Computed values

Compound; Symmetry; Case; Functional; Remark; Result
diamond (carbon); -; substitutional Pt impurity, charge -2, spin 1, about C3v symmetry, nucleus: C with 4 C at 1.51 to 1.56 Å, 3.86 Å from the atom with the most spin, mean of 3 alike; r2SCAN on HSE06 geometries; the ground state is unsure; spin-up minus spin-down electron count in the atom's Voronoi cell 0.010 electrons
tetragonal SrTiO3; I4/mcm; Ag on Ti's site, charge -2, spin 1/2, about Ci symmetry, nucleus: Ag with 6 O at 2.07 to 2.24 Å, part of the defect and with the most spin; r2SCAN on HSE06 geometries; some of the distortion may be the host's own; spin-up minus spin-down electron count in the atom's Voronoi cell 0.496 electrons
zircon-type ZrSiO4; -; N-P pair (N_O–P_Si), charge -1, spin 1/2, about C1 symmetry, nucleus: Zr with 8 O at 2.20 to 2.32 Å, with the most spin; PBEsol on HSE06 geometries; this charge is never the stable one; spin-up minus spin-down electron count in the atom's Voronoi cell 0.448 electrons
zircon-type hafnium silicate; -; La-La pair (La_Hf–La_Hf), charge 0, spin 1, about C1 symmetry, nucleus: Hf with 8 O at 2.03 to 2.30 Å, 2.09 Å from the atom with the most spin; r2SCAN on HSE06 geometries; the defect's images may have set the spin's place; spin-up minus spin-down electron count in the atom's Voronoi cell -0.011 electrons
silicon; -; Zn-Li pair (Zn_Si–Li_i), charge 0, spin 1/2, about C1 symmetry, nucleus: Si with 4 Si at 2.35 to 2.36 Å, 3.81 Å from the atom with the most spin; DD-PBE0 on HSE06 geometries; probably depends on the cell's size; spin-up minus spin-down electron count in the atom's Voronoi cell 0.020 electrons
4H-silicon carbide; P63mc; Hg replacing Si, 4H polytype, charge +1, spin 3/2, on the hexagonal site of Si, about C3v symmetry, nucleus: Si with 4 C at 1.88 to 1.89 Å, 3.36 Å from the atom with the most spin, mean of 3 alike; DD-PBE0 on HSE06 geometries; -; spin-up minus spin-down electron count in the atom's Voronoi cell -0.001 electrons
m-hafnium oxide; -; Tc replacing Hf, charge -2, spin 1/2, about C1 symmetry, nucleus: Tc with 6 O at 2.07 to 2.33 Å, part of the defect and with the most spin; r2SCAN on HSE06 geometries; -; spin-up minus spin-down electron count in the atom's Voronoi cell 0.889 electrons
α-alumina; R-3c; Ru replacing Al, charge +2, spin 3/2, about C3 symmetry, nucleus: Ru with 6 O at 1.89 to 1.96 Å, part of the defect and with the most spin; r2SCAN on HSE06 geometries; -; spin-up minus spin-down electron count in the atom's Voronoi cell 2.003 electrons
zinc-blende GaP; F-43m; Pt on Ga's site, charge -2, spin 1/2, about Cs symmetry, nucleus: P with 3 Ga at 2.31 to 2.33 Å and 1 Pt at 2.32 Å, 2.32 Å from the atom with the most spin, mean of 2 alike; HSE; -; "spin-up minus spin-down electron count in the atom's Voronoi cell 0.047 electrons; PAW-sphere s spin population of the atom 0.002 electrons; PAW-sphere p spin population of the atom 0.017 electrons; d-projected spin magnetization within the atom's PAW sphere 0.004 electrons"
monoclinic zirconia; P21/c; Ca-Ti pair (Ca_Zr–Ti_Zr), charge -1, spin 1/2, about C1 symmetry, nucleus: Ti with 6 O at 1.84 to 2.15 Å, part of the defect, 2.83 Å from the atom with the most spin; DD-PBE0 on HSE06 geometries; this charge is never the stable one; spin-up minus spin-down electron count in the atom's Voronoi cell -0.021 electrons
zinc-blende Si0.5Ge0.5; F-43m; Mn replacing Si, an ordered alloy, charge 0, spin 3/2, about C3v symmetry, nucleus: Mn with 4 Ge at 2.45 to 2.51 Å, part of the defect and with the most spin; r2SCAN on HSE06 geometries; "may be spin-contaminated; sensitive to the k-mesh"; spin-up minus spin-down electron count in the atom's Voronoi cell 4.068 electrons
rutile tin dioxide; P42/mnm; Cr replacing Sn, charge 0, spin 1, about D2h symmetry, nucleus: Sn with 6 O at 2.05 to 2.08 Å, 3.16 Å from the atom with the most spin, mean of 2 alike; r2SCAN on HSE06 geometries; -; spin-up minus spin-down electron count in the atom's Voronoi cell 0.009 electrons
quartz (silica); P3221; Tc replacing Si, charge -1, spin 2, about C2 symmetry, nucleus: Si with 4 O at 1.57 to 1.63 Å, 3.29 Å from the atom with the most spin, mean of 2 alike; DD-PBE0 on HSE06 geometries; -; spin-up minus spin-down electron count in the atom's Voronoi cell 0.012 electrons
ordered Hf0.5Zr0.5O2; Pc; Mn replacing Hf, polar orthorhombic phase, Hf and Zr in alternate (001) planes, charge 0, spin 3/2, about C1 symmetry, nucleus: Zr with 7 O at 2.03 to 2.31 Å, 3.38 Å from the atom with the most spin; r2SCAN on HSE06 geometries; -; spin-up minus spin-down electron count in the atom's Voronoi cell 0.003 electrons
indium phosphide; -; Na replacing In, charge -1, spin 1/2, about C3v symmetry, nucleus: In with 4 P at 2.50 to 2.58 Å, 5.17 Å from the atom with the most spin, mean of 6 alike; PBEsol on HSE06 geometries; -; spin-up minus spin-down electron count in the atom's Voronoi cell 0.000 electrons
wurtzite GaN; P63mc; Zn on Ga's site next to Zn on Ga's site, charge 0, spin 1, about Cs symmetry, nucleus: Ga with 4 N at 1.93 to 1.95 Å, 1.93 Å from the atom with the most spin; HSE; probably depends on the cell's size; "spin-up minus spin-down electron count in the atom's Voronoi cell -0.007 electrons; PAW-sphere s spin population of the atom -0.006 electrons; PAW-sphere p spin population of the atom -0.012 electrons; d-projected spin magnetization within the atom's PAW sphere 0.011 electrons"